Computed values

crystal & case & theory & remark & adsorption energy before reaction (negative if bound) [eV] & reaction energy (from the separated reactants to the separated products) [eV] & reaction energy (from the separated reactants to the adsorbed products, before desorption) [eV] \\
\hline
(110) surface of silicon with every outermost atom terminated by a single hydrogen atom & etch step (*Si)(*SiH)2SiH + HBr(g) → (*Si)(*SiH)2SiBr + H2(g) (HBr replacing H), lateral cell size: 1.25 nm² & RPBE//r2SCAN+rVV10 & not checked against measurements & 0.04 & -0.57 & 0.41 \\